Calculated properties

We ran DFT-r2SCAN on Cd$_2$Be$_4$SOTe$_4$ [C2, no. 5] and found that its ρ is 5.119 g/cm³, its mean nearest-neighbour (NN) spacing is 2.222 Å, its a is 5.646 Å, its b is 16.73 Å, its c-axis lattice parameter is 5.625 Å and its lattice parameter β (conventional cell) is 90.07 °.
We ran DFT-r2SCAN on Ca6TiO8 [Fm-3m] and found that its ρ is 3.312 g/cm³, its mean nearest-neighbour (NN) spacing is 2.192 Å, its a is 9.416 Å and its average distance from the Ti site to its 6 nearest neighbors is 2.006 Å.